Cl atom loss from gaseous AlCl2(NH2) to form AlCl(NH2) / PBE0-D3(BJ)//ωB97X-D3(BJ) (remark: not checked against measurements) / bond dissociation energy at 0 K: 4.96 eV
SiF$_2$(NH$_3$) + F channel of gas-phase SiF$_3$(NH$_3$) dissociation / r2SCAN-D4//ωB97X-D3(BJ) (remark: not checked against measurements) / bond dissociation energy at 0 K: 4.56 eV
the gas-phase dissociation ZnEtBr → ZnEt + Br / PBE0-D3(BJ)//ωB97X-D3(BJ) (remark: not checked against measurements) / bond dissociation energy at 0 K: 4.04 eV
reaction WOF$_4$(AsH$_3$)(g) → WOF$_4$(g) + AsH$_3$(g) / r2SCAN-D4//ωB97X-D3(BJ) (remark: not checked against measurements) / bond dissociation energy at 0 K: 0.33 eV
Co(CO)$_2$ + H channel of gas-phase CoH(CO)$_2$ dissociation / ωB97M-V//ωB97X-D3(BJ) (remark: not checked against measurements; the double hybrid and the other functionals disagree) / bond dissociation energy at 0 K: 2.24 eV
gas-phase dissociation SnCl3(SMe) → SnCl2(SMe) + Cl / r2SCAN-D4//ωB97X-D3(BJ) (remark: not checked against measurements) / bond dissociation energy at 0 K: 3.47 eV
the gas-phase dissociation CF2ClBr → CF2Br + Cl / CCSD(T)//ωB97X-D3(BJ) (remark: not checked against measurements) / bond dissociation energy at 0 K: 3.41 eV
gas-phase dissociation ZnH(SMe) → Zn(SMe) + H / r2SCAN-D4//ωB97X-D3(BJ) (remark: not checked against measurements) / bond dissociation energy at 0 K: 3.24 eV
the gas-phase dissociation TiF4(CO) → TiF3(CO) + F / PBE0-D3(BJ)//ωB97X-D3(BJ) (remark: not checked against measurements) / bond dissociation energy at 0 K: 5.33 eV
SiFI + Br channel of gas-phase SiFBrI dissociation / CCSD(T)//ωB97X-D3(BJ) (remark: not checked against measurements) / bond dissociation energy at 0 K: 2.08 eV
TaHCl$_2$ + H channel of gas-phase TaH$_2$Cl$_2$ dissociation / PBE0-D3(BJ)//ωB97X-D3(BJ) (remark: not checked against measurements) / bond dissociation energy at 0 K: 2.87 eV
GeF(OH) + F channel of gas-phase GeF$_2$(OH) dissociation / ωB97M-V//ωB97X-D3(BJ) (remark: not checked against measurements) / bond dissociation energy at 0 K: 2.86 eV